First-principles data

* orthorhombic Y-Co-Al compound YCoAl2 (Cmcm): PBEsol+SOC density of states within about 0.2 eV of the Fermi level 0.743 states/eV per atom
* Re2MoTe6 (C2/m): r2SCAN+rVV10 density of states within about 0.2 eV of the Fermi level 0.604 states/eV per atom
* RuRh (Pmma): BEEF-vdW density of states within about 0.2 eV of the Fermi level 1.248 states/eV per atom, mean Fermi velocity 3.713 10⁵ m/s
* Mn3As (Pm-3n): r²SCAN density of states within about 0.2 eV of the Fermi level 0.835 states/eV per atom, spin polarisation near the Fermi level -46.85 %, largest spin moment on one atom 3.642 μB
* orthorhombic Ta-Ni compound TaNi3 (Pmmn), (001) in-plane biaxial strain of -1.5%: OFR2 density of states within about 0.2 eV of the Fermi level 0.599 states/eV per atom
* trigonal Sn2SSeTe2 (P3m1): r2SCAN+rVV10 density of states within about 0.2 eV of the Fermi level 0.523 states/eV per atom
* orthorhombic W-Mo-Ni compound W2Mo3Ni (Pmmm): optB88-vdW density of states within about 0.2 eV of the Fermi level 1.053 states/eV per atom
* rhombohedral Th-Pb compound ThPb (R-3m): MVS (remark: doubtful) density of states within about 0.2 eV of the Fermi level 0.681 states/eV per atom, mean Fermi velocity 5.305 10⁵ m/s
* tetragonal Hf-Fe-Zn compound Hf4Fe3Zn (P4/mmm): GGA-PBEsol (remark: doubtful) density of states within about 0.2 eV of the Fermi level 0.566 states/eV per atom
* beta-WP2, +2.4% shear, axes [100] and [001]: GGA-PBEsol density of states within about 0.2 eV of the Fermi level 0.182 states/eV per atom, energy relative to the unstrained cell 4.274 meV/atom, shear stress 3.907 GPa
* tetragonal titanium platinum germanide TiPtGe (P4/nmm), (001) in-plane biaxial strain of +0.75%: GGA-PBEsol density of states within about 0.2 eV of the Fermi level 0.321 states/eV per atom, energy relative to the unstrained cell 1.324 meV/atom, mean in-plane stress, positive in tension 1.624 GPa
* MnPd2Al (P4/mmm): GGA-PBEsol (remark: not the ground state) density of states within about 0.2 eV of the Fermi level 0.476 states/eV per atom, mean Fermi velocity 3.638 10⁵ m/s, spin polarisation near the Fermi level -57.12 %, largest spin moment on one atom 3.710 μB; vs measured: MnPd2Al (cubic, Pm-3m): ordered moment = 4.4 μB (for Mn, 4.2 K)
* monoclinic Mg-Ga compound MgGa (C2/m): GGA-PBEsol density of states within about 0.2 eV of the Fermi level 0.374 states/eV per atom, mean Fermi velocity 10.82 10⁵ m/s
* tetragonal Fe-Pt-Ag compound FePt2Ag (P4/mmm), with the lattice vectors of FePt2Zn: GGA-PBEsol density of states within about 0.2 eV of the Fermi level 0.660 states/eV per atom, mean Fermi velocity 4.936 10⁵ m/s, spin polarisation near the Fermi level -28.11 %, largest spin moment on one atom 2.865 μB, magnetocrystalline anisotropy (positive for an easy axis) 0.895 meV/atom, magnetocrystalline anisotropy per volume (positive for an easy axis) 10.45 MJ/m³
* rhombohedral Ni-Cu-Al compound Ni2CuAl4 (R-3m): r2SCAN+rVV10 density of states within about 0.2 eV of the Fermi level 0.453 states/eV per atom
* rhombohedral Mg-Fe-Al compound Mg2Fe3Al (R-3m): BLYP density of states within about 0.2 eV of the Fermi level 0.925 states/eV per atom, spin polarisation near the Fermi level -43.94 %, largest spin moment on one atom 1.971 μB